Task: estimate the rev-vdW-DF2 result for the band of the antisymmetric C-H stretch of CH2 bonded to C and N (one mode per cell) at the reacting site after the step O-H* + Hf(NEt2)4 → O-Hf(NEt2)3* + HNEt2 on α-cristobalite SiO2(101) with a single-silanol density of 4.9 nm⁻² (1.6 nm² cell) (remark: such values missed their lab check in r2SCAN+rVV10; the product may have lower forms).
Answer: harmonic frequency 2961 cm-1